First-principles data

| Formula | Case | Theory | Remark | Adsorption energy E_ads of the reactant (negative = exothermic) [eV] | ΔE from infinitely separated reactants to infinitely separated products [eV] | E(adsorbed products before desorption) − E(separated reactants) [eV] | Gaseous product desorption energy [eV] |
|---|---|---|---|---|---|---|---|
| α-cristobalite SiO₂(101) surface with 4.9 single silanol groups/nm² | reaction Zn-O-H* + ZnEt2 → Zn-O-ZnEt* + C2H6 (next cycle's ligand exchange; following O-H* + ZnMe2 → O-ZnMe* + CH4 and then O-ZnMe* + H2O → O-Zn(OH)* + CH4; the grafted Zn is bonded to one O and one OH of the surface), simulation cell of area 1.63 nm² | HSE06-D3(BJ)//r2SCAN+rVV10 with a ωB97M-V cluster correction | not checked against measurements; the reference surface relaxed to a lower form | -0.69 | -1.04 | -1.10 | 0.06 |